Calculated properties

RPBE//rev-vdW-DF2 gives an adsorbed layer of OH on Al-terminated Ni₂Al₃(101̄1) (periodic surface cell of 1.21 square nanometres) (remark: not checked against measurements; the surface itself rearranges; at best metastable in rev-vdW-DF2) a mean formation energy per adsorbate (14.1 per nm², against H2O(g) and H2(g)) of -1.06 eV, a mean formation energy per adsorbate (14.9 per nm², against H2O(g) and H2(g)) of -1.01 eV, a mean formation energy per adsorbate (16.5 per nm², against H2O(g) and H2(g)) of -0.89 eV and a mean formation energy per adsorbate (17.4 per nm², against H2O(g) and H2(g)) of -0.81 eV.